trigonal AgS2Y (P3m1, no. 156)
functional: GGA-PBEsol
stiffness matrix element C13: 52.09 GPa
stiffness matrix element C33: 106.9 GPa
stiffness matrix element C44: 9.49 GPa
Poisson's ratio νH in the Hill approximation: 0.378
longitudinal sound speed in the polycrystalline material: 4.499 km/s
transverse wave speed cT in a polycrystalline solid: 1.991 km/s

orthorhombic CuS3SrY (Cmcm, no. 63)
functional: vdW-DF-cx
average volume per atom: 21.2 Å3/atom